First-principles data

formula & system & functional & remark & quadrupole interaction constant C_Q of the ⁷¹Ga nucleus [MHz] \\
\hline
amorphous InGaZnO4 & Ga atom (bonded to 4 O; 3.87 Å from the defect) at interstitial H (charge -1; as a hydroxyl; nearest metals Zn at 2.2 Å, Zn at 2.3 Å, Ga at 2.4 Å, In at 2.7 Å and In at 3.0 Å) & HSE06 on r2SCAN geometries & such values missed their lab check; a learned potential made the glass; it may ionize in a larger cell; metals trap two of the electrons, and in HSE06 such forms are almost never as stable as charge +1; includes a lasting rearrangement of the glass & 14.5 \\